| Compound | Space group | System | Theory | Remark | Result |
|---|---|---|---|---|---|
| Ta((CH3)3CN)(N(CH3)2)3(NH) adsorbed on N-terminated ε-TaN(10-11) | - | - | optB88-vdW//rev-vdW-DF2 | the same calculation in rev-vdW-DF2 missed its lab check | formation energy w.r.t. Ta(s) + CH₄(g) + NH₃(g) + H₂(g) 2.00 eV |
| gas-phase reaction GeBr4 + H2O → GeBr3(OH) + HBr | - | - | ωB97M(2)//PBE0-D3(BJ) | not checked against measurements; the barrier from the reactants' complex may be much higher | Δ‡H (one step, 298 K, from separated reactants) 99.4 kJ mol⁻¹ |
| gaseous GeH3(NEt2) | - | name: (diethylamino)germane | ωB97M-V//ωB97X-D3(BJ) | not checked against measurements | vertical ionization potential 8.05 eV; adiabatic ionisation energy 7.51 eV |
| isolated neutral O–Na atom pair | - | ΔE = E_pair − ΣE_atom, lowest electronic state identified | scalar-relativistic CCSD(T) | not checked against measurements | E_int at R = 0.7 Å 76.31 eV; E_int at R = 0.8 Å 47.18 eV; E_int at R = 0.9 Å 31.00 eV; E_int at R = 1 Å 21.33 eV; E_int at R = 1.2 Å 8.580 eV; E_int at R = 1.3 Å 4.282 eV |
| aluminium nitride | - | substitutional Si on the Al site, q = 0, S = 1/2, approximate Cs symmetry | DD-PBE0 on HSE06 geometries | this charge is never the stable one | total net spin on aluminum atoms 0.39 electrons; total net spin on nitrogen atoms 0.38 electrons; total net spin on silicon atoms 0.23 electrons |
| Al(C2H5)2Cp adsorbed on Al/Sc-terminated Al3Sc(111) | - | - | optB88-vdW//rev-vdW-DF2 | the same calculation in rev-vdW-DF2 missed its lab check | formation energy (against Al(C2H5)2Cp(g)) -1.53 eV; formation energy referenced to solid Al and gas-phase CH₄ and H₂ 6.88 eV |
| nitrogen dangling bond (two silicon neighbors) with added hydrogen close to the interface between Si₃N₄ and (001) silicon | - | z = 3.4 Å into amorphous Si₃N₄, with z = 0 at interface 1 | DFT-HSE06 | one site in one model; shallow levels aren't counted; a lower structure may be missing | defect charge stable across the Si bandgap 0.00 e |
| ZrCl₂I⁺ formation from gas-phase ZrCl₃I (e⁻ + ZrCl₃I → ZrCl₂I⁺ + Cl + 2e⁻) | - | - | CCSD(T)//ωB97X-D3(BJ) | not checked against measurements | thermodynamic threshold energy at 0 K 12.58 eV |
| O dopant at the coincidence-matched Ru(0001)–Ti(0001) heterointerface | - | interfacial solute density of one atom per 1.01 nm², 16:13 surface cells in coincidence at 13.9°, titanium layer strained by 2.2% and 2.2% | DFT-r2SCAN | not checked against measurements; an idealized interface, with no sites tried inside the Ti; a lower structure may exist; the conductor would break within itself first | free-surface segregation energy from an interstitial site in bulk Ru (negative if bound), solute on the Ru fracture surface -4.36 eV |
| gaseous Zn(NMe2) | - | name: (dimethylamido)zinc | ωB97X-D3(BJ) | - | Zn–N distance 1.859 Å |
| unsupported 12-cation-layer slab model of the (101̄0) surface of α-Al₂O₃ (corundum, R3̄c) | - | indexing cell 4.8 Å × 4.8 Å × 13.0 Å, H₂O uptake of 9 per 62 Å² per side | LDA on r2SCAN+rVV10 geometries | not checked against measurements; some molecules are loosely bound and turn easily; sensitive to the arrangement of H | abs. face-to-face vacuum-level offset 0.01 eV |
| fluorite-type PtSn₂ | Fm3̄m | r2SCAN-relaxed structure | DFT-PBEsol | - | ρ₀λ product (constant mean free path approximation) 13.9 ×10⁻¹⁶ Ω m² |
| AlH2F adsorbed on Rh(111) | - | - | optB88-vdW//rev-vdW-DF2 | the same calculation in rev-vdW-DF2 missed its lab check; a bond is so stretched that an adsorbate may be little more than its pieces | adsorption energy (negative values indicate binding) -3.43 eV; formation energy referenced to solid Al and gas-phase HF and H₂ -4.10 eV |
| bare (110) face of molybdenum | - | reaction Hf(NMe2)4 → Hf(NMe2)3* + NMe2* (Hf(NMe2)4 = tetrakis(dimethylamido)hafnium) at a full inhibitor layer of acetylacetone (enol) (bound by Hacac → C5H7O2* + ½ H2; 3.3 per nm²), at a gas pressure of 10 Pa, in a 1.54 nm² simulation cell | transition-state theory on r2SCAN+rVV10 | not checked against measurements; from a constrained structure, not a true saddle; the inhibitors move aside, over an unknown barrier; with estimated vibrations | log10(ν / s⁻¹) of the reaction out of the adsorbed state at 250 °C 9.0; log10 k_fwd (k_fwd in s⁻¹, adsorbed reactant) at 250 °C -36.0 |
| H₂SO₄-induced splitting of the Si–N bond in a water-solvated silicon nitride cluster (Si(NH₂)₃-N(SiH₃)₂) | - | microsolvated by 3 additional H2O, c(preassociated etchant) = 1 mol/L, associative path | LC-ωPBE-D3(BJ)/SMD//B3LYP-D4 | this method missed its lab check; in ωB97M-V/SMD it lies below a neighboring minimum, so is no barrier from that side | ΔG(separated reactants → TS2) at 25 °C (H transfer) -57.8 kJ mol⁻¹ |
| gaseous MgCl | - | - | PBE0-D3(BJ) | - | Mg-Cl internuclear separation (center-ligand) 2.211 Å; IAO partial charge of the central Mg atom 0.87 e; Bader partial charge on the Mg centre 0.87 e |
| tetragonal zirconium trialuminide(103) slab | I4/mmm | outer planes as cut: Zr/Al/Al/Al at depths of 0.0/0.4/0.8/1.2 Å, axes: 4.0 × 4.0 × 17.3 Å | r2SCAN+rVV10//rev-vdW-DF2 | not checked against measurements | γ_surf (at mid-range chemical potentials) 2.14 J m⁻² |
| formation of C* and O* from surface-bound CO on the (111) facet of Ir with preadsorbed C at an areal density of 3.9 nm⁻² | - | simulation cell of 1.03 nm² in the surface plane | r2SCAN+rVV10//rev-vdW-DF2 | the same calculation in rev-vdW-DF2 missed its lab check on clean surfaces' barriers; the barrier may be too high, as the path starts above the reactants' lowest state; the search may have missed a lower arrangement of the layer | activation energy from the adsorbed reactant 4.04 eV; reverse activation barrier from the separately adsorbed products 1.67 eV; apparent activation energy relative to the gas-phase reactant 1.77 eV; ΔETS relative to the clean surface (gas-phase reference for both) 0.95 eV |
| single In adatom on H-terminated Si(111) (one H per surface Si atom) | - | - | r2SCAN+rVV10 | a lower site between the capping atoms may have been missed | nearest H neighbor distance in the transition-state geometry of the most favorable hop 2.39 Å; elevation above the unadsorbed surface's outermost atom at the activated state of the easiest hop 0.89 Å; net atomic charge from Bader analysis at the saddle of the easiest hop 0.51 e; magnitude of the Hirshfeld atomic spin population N↑ − N↓ of the adatom at the easiest hop's saddle point 0.22 μB |
| monoclinic ZrO2 | P21/c | La on Zr's site next to interstitial H, charge 0, C1 symmetry, atom: the defect's H, with 1 O and 2 Zr as neighbours | DFT-r2SCAN | the structure may be metastable in r2SCAN | ωE (stiffest axis, all other atoms clamped) 3294 1/cm; Einstein wavenumber along the intermediate principal axis (all other atoms fixed) 1081 1/cm; single-atom vibrational frequency in the softest direction with all other atoms frozen 586 1/cm |
| gas-phase reaction NbO(OH)3 → NbO(OH)2 + OH | - | - | a collision-limit estimate on ωB97M-V//PBE0-D3(BJ) | not checked against measurements | common logarithm of an upper bound on the high-pressure-limit rate constant in s⁻¹ at 200 °C -35.9; common logarithm of an upper bound on the high-pressure-limit rate constant in s⁻¹ at 300 °C -26.4; common logarithm of an upper bound on the high-pressure-limit rate constant in s⁻¹ at 400 °C -19.8 |
| alpha-quartz GeO2 | P3121 | interstitial Si, in the growth that favours it most, with chemical potentials relative to the elements of -3.78 eV for Si | r2SCAN with HSE06 band edges | a lower state may be missing; an unsure finite-size correction; the guest may have taken a host atom's site; not checked against measurements | defect formation energy ΔHD,q (q = +4, EF = EV) -6.49 eV; defect formation energy ΔHD,q (q = +3, EF = EV) -5.02 eV |
| gas-phase reaction SeH(NEtMe) → Se + HNEtMe | - | - | r2SCAN-D4//PBE0-D3(BJ) | not checked against measurements; the saddle lies below the separated products; the products need a change of spin | ΔH‡_298K for a single step 126.5 kJ mol⁻¹ |
| gaseous AlMe2(PH3)⁺ | - | singlet, cation of: dimethyl(phosphine)aluminium | ωB97X-D3(BJ) | - | Al–C distance (center to ligand) 1.917 Å; Al–P distance 2.488 Å; ∠C–Al–C 144 °; C–Al–P interatomic angle 108 ° |
| slab model of the orthorhombic Pbcn Hf₀.₅Zr₀.₅O₂ (010) surface (free-standing, 2 cation layers) | - | orientation given in the axes of a 4.9 × 5.7 × 5.2 Å cell, Hf planes alternating with Zr planes, both faces clean | LDA on r2SCAN+rVV10 geometries | not checked against measurements; it may have no barrier to the lower form; only metastable | γ_surf (mean of both faces) 2.53 J m⁻²; energy difference E − Em (m: bulk monoclinic P21/c phase) 2228.8 meV per cation; abs. face-to-face vacuum-level offset 0.29 eV |
| amorphous In-Ga-Zn-O (In:Ga:Zn = 2:2:1) | - | In atom (bonded to 6 O; 2.86 Å from the defect) at interstitial H (charge -1; as a hydroxyl; nearest metals Ga at 2.3 Å, In at 2.6 Å, In at 2.7 Å, Ga at 2.7 Å and In at 2.9 Å) | LAK on r2SCAN geometries | such values missed their lab check, which had only other elements; a learned potential made the glass; the structure isn't a minimum in HSE06; metals trap two of the electrons, and in HSE06 such forms are almost never as stable as charge +1; the sign means little, as η is near 1 | quadrupole coupling constant C_Q of ¹¹⁵In 119 MHz |
| amorphous SiO₂ surface bearing 4.1 OH groups per nm² | - | reaction O-H* + HfCl4 → O-HfCl3* + HCl at a full inhibitor layer of HCOOH (bound by HCOOH + OH* → CHO2* + H2O; 4.1 per nm²), less one molecule per cell,, lateral cell area: 1.45 nm² | r2SCAN+rVV10 | one patch of a glass that a learned potential made; the slab has a lower form | interatomic distance between the reacting hydrogen and chlorine atoms at the transition state 1.41 Å; interatomic distance between the reacting hafnium and oxygen atoms at the transition state 2.15 Å; interatomic distance between the reacting oxygen and hydrogen atoms at the transition state 1.46 Å; interatomic distance between the reacting hafnium and chlorine atoms at the transition state 2.69 Å |
| polar orthorhombic (Pca21) Hf₀.₅Zr₀.₅O₂ with La on 12.5% of the cation sites and compensating vacancies on 3.12% of the O sites | - | (111) film, εxx = εyy = +2%, single SQS cell (Hf₁₄Zr₁₄La₄O₆₂) | DFT (LDA) | not checked against measurements; the polar phase is strongly distorted | unit-cell dimension a 5.247 Å; unit-cell dimension along the b axis 5.115 Å; lattice constant c 5.151 Å |
| Cl segregant at the coincidence interface between Mo(110) and β-Si₃N₄(0001) | - | most stable interstitial site, 1.05 nm² per solute atom, 15:2 coincidence of surface unit cells, 19.5° in-plane rotation, strain in Si₃N₄ of 3.6% and 1.5% | DFT-r2SCAN | not checked against measurements; an idealized interface, with no sites tried inside the Si3N4 | impurity segregation energy with respect to the substitutional position in bulk Mo (negative = attractive) -3.41 eV |
| Nd-doped rutile TiO₂ with 2 Nd replacing Ti and 1 O vacancy per 12 formula units | - | lowest in energy of the configurations sampled, zero-stress P1 structure, undistorted rutile axes a ≤ b, monodomain at 0 K with strain held fixed | DFT (LDA) | the same calculation in r2SCAN+rVV10 missed its lab check; the rutile cell is partly reconstructed; the rutile cell can't hold a distortion that may lower it; the cell is polar, so this may be a frozen ferroelectric's response; undoped rutile TiO2 comes out much too soft | large-signal permittivity along b over ±1 MV/cm 55.2; polarization change ΔP along b under a field of 1 MV/cm applied in the stiffer sense 4.76 μC/cm²; volumetric capacitive energy density at 1 MV cm⁻¹ along b, for the field sign giving the smaller induced polarization 2.38 J/cm³; b-axis polarization induced by a 1 MV/cm field of the softer polarity 4.83 μC/cm²; stored energy density U under an electric field of 1 MV/cm in the more polarizable sense along b 2.43 J/cm³ |
| amorphous-phase InGaZnO₄ | - | O atom (bonded to 2 In and 2 Zn; 2.65 Å from the defect) at interstitial H (charge -1; as a hydroxyl; nearest metals In at 2.6 Å, Zn at 2.6 Å, Ga at 2.7 Å, In at 2.7 Å and In at 2.7 Å) | DFT-r2SCAN | not checked against measurements; a learned potential made the glass; metals trap two of the electrons, and in HSE06 such forms are almost never as stable as charge +1; without the cell's charged background, about 0.2 eV higher per unit of positive charge; with the core hole its sign may differ | ΔEB(O 1s, initial state) with respect to the pristine-film O average 0.11 eV; O 1s binding energy shift without final-state effects, relative to the same atom in the absence of the defect -0.34 eV |
| Ga-As bond breaking by H₃PO₄(aq) in GaAs modeled as a Ga(OH)₂(H₂O)-AsH₂ cluster | - | plus 4 explicit H2O, etchant conc. 1 M, route beginning with attachment of the incoming group to the metal | r2SCAN-D4/SMD//B3LYP-D4 | this method missed its lab check; includes the metal's uptake of water; the metal may hold too few waters | G_rel of the reactant complex (RC) at 25 °C, with the infinitely separated reactants set to zero -29.7 kJ mol⁻¹; relative Gibbs energy of TS1 (Ga-O formation, 25 °C, separated reactants taken as zero) 6.1 kJ mol⁻¹; free energy of intermediate 1 (bond not yet cleaved, new ligand other than water bound to the metal) at 25 °C with respect to the separated reactants -44.7 kJ mol⁻¹; G(TS2, 2 H transfers) − G(separated reactants) at 25 °C 22.9 kJ mol⁻¹; ΔG of the second intermediate vs. separated reactants (bond intact, new ligand other than H2O on the metal, 25 °C) -13.0 kJ mol⁻¹; G(TS3, Ga-As breaking) − ΣG(isolated reactants) at 25 °C -8.0 kJ mol⁻¹ |